DFT results

substitutional S atom in the top layer of Rh(110) by rev-vdW-DF2 -> perpendicular height of sulfur measured from the outermost atoms of the clean surface -0.18 angstrom, displacement Δr of S from its nominal lattice site 0.41 angstrom, shortest S–Rh distance 2.36 angstrom, Bader charge on S -0.32 e, greatest distance moved by a host atom 0.07 angstrom
one S atom filling a single Nb vacancy 4.1 Å beneath the Si-terminated (10-12) facet of NbSi$_2$, S relaxes off the site by rev-vdW-DF2 -> perpendicular height of sulfur measured from the outermost atoms of the clean surface -3.24 angstrom, displacement Δr of S from its nominal lattice site 1.06 angstrom, shortest S–Si distance 2.22 angstrom, shortest S–Nb distance 2.62 angstrom, Bader charge on S -1.21 e, greatest distance moved by a host atom 0.57 angstrom